Compound; Symmetry; Functional; Remark; ΔHf [eV per atom]; experiment
SnSiO4; Pmn21; r2SCAN meta-GGA; doubtful: it includes the strain energy of another functional's geometry; -2.28; -
ZnN2O6; Pa-3; RPBE; doubtful: it includes the strain energy of another functional's geometry; -0.54; formation enthalpy = -483.7 kJ/mol, or -0.557 eV/atom (298 K)
TiVRuC; #164; DFT (PBEsol); -; -0.51; -
Ge3Si2C; Imm2; PET-MAD-S 1.6 (machine-learned potential); -; 0.32; -
Pt₃ZnSO₅; #6; r2SCAN meta-GGA; doubtful: it includes the strain energy of another functional's geometry; -0.74; -
YScInN₃; #38; PET-MAD-S 1.6 (machine-learned potential); -; -1.32; -
Ga₅AlN₆; #146; WC; doubtful: it includes the strain energy of another functional's geometry; -0.67; -
ThCr2Si2-type BaRh₂As₂; #139; r2SCAN+rVV10; doubtful: it includes the strain energy of another functional's geometry; -0.94; -
Cu3Au-type Ag₃Au; -; DFT (PBE); -; -0.05; -
Sc2InAlN4; Pmmm; AM05; -; -1.12; -
ScGa₃O₆; #146; WC; -; -2.32; -
SnGeTe₂; #8; DFT-LDA; doubtful: it includes the strain energy of another functional's geometry; -0.19; -